r²SCAN+SOC predicts that Mn8Sn [I4/mmm] (+2% [001] uniaxial strain, lateral dimensions fixed) has a density of states within about 0.2 eV of the Fermi level of 1.046 states/eV per atom.

LAK predicts that BaMgAgGa [R3m] (+3.6% uniaxial strain along [0001], other dimensions held) has a density of states within about 0.2 eV of the Fermi level of 0.610 states/eV per atom and a mean Fermi velocity of 3.905 10⁵ m/s.

WC predicts that SnSb3 [I4/mmm] has a density of states within about 0.2 eV of the Fermi level of 0.501 states/eV per atom.

HSE06 predicts that Gd2Ag2In [P4/mbm] has a density of states within about 0.2 eV of the Fermi level of 0.414 states/eV per atom, a spin polarisation near the Fermi level of 1.29 %, a shear modulus (Hill average) of 28.96 GPa, a Young's modulus (Hill average) of 75.72 GPa, an elastic constant C11 of 100.5 GPa and an elastic constant C12 of 43.28 GPa.

HSE06 predicts that NbO [P4/nmm] has a density of states within about 0.2 eV of the Fermi level of 0.501 states/eV per atom and a mean Fermi velocity of 5.122 10⁵ m/s.

LDA predicts that Hf4ZrRh [P4/mmm] has a density of states within about 0.2 eV of the Fermi level of 1.041 states/eV per atom.

LAK gives Ni2AuIn [P4/mmm] ((100)-plane biaxial strain: -0.75%) a density of states within about 0.2 eV of the Fermi level of 0.300 states/eV per atom and a mean Fermi velocity of 4.198 10⁵ m/s.

PBEsol predicts that Ba2ScO4 [I4/mmm] has a density of states within about 0.2 eV of the Fermi level of 1.145 states/eV per atom.

r²SCAN predicts that Ag5Sn2 [P-1] has a density of states within about 0.2 eV of the Fermi level of 0.305 states/eV per atom.

r²SCAN gives Zr4TaN4 [I4/m] ((001)-plane biaxial strain: +3%) a density of states within about 0.2 eV of the Fermi level of 0.346 states/eV per atom, an energy relative to the unstrained cell of 38.19 meV/atom and a mean in-plane stress, positive in tension of 14.70 GPa.

LDA predicts that CuSbS [Pmn21] (cell parameters taken from CuSbSe) has a density of states within about 0.2 eV of the Fermi level of 0.348 states/eV per atom.

BEEF-vdW predicts that HfZr3Ni2Ge2Si2 [Cm] (remark: doubtful: the average over energy may be far from the value at the Fermi level itself, and can even change the other way) has a density of states within about 0.2 eV of the Fermi level of 0.580 states/eV per atom.

LAK gives La2Mo2C3 [C2/m] ((100)-plane biaxial strain: +1.5%) (remark: doubtful: the average over energy may be far from the value at the Fermi level itself, and can even change the other way) a density of states within about 0.2 eV of the Fermi level of 0.378 states/eV per atom.

r²SCAN gives delta-AuSn a density of states within about 0.2 eV of the Fermi level of 0.317 states/eV per atom and a mean Fermi velocity of 12.05 10⁵ m/s.

HISS predicts that Ta2CrCu [P4/mmm] has a density of states within about 0.2 eV of the Fermi level of 0.646 states/eV per atom, a mean Fermi velocity of 3.788 10⁵ m/s, a shear modulus (Hill average) of 55.89 GPa, a Young's modulus (Hill average) of 154.3 GPa, an elastic constant C11 of 351.0 GPa and an elastic constant C12 of 161.4 GPa.

r²SCAN+rVV10 predicts that SnMoSSe3 [Pm] has a density of states within about 0.2 eV of the Fermi level of 0.329 states/eV per atom.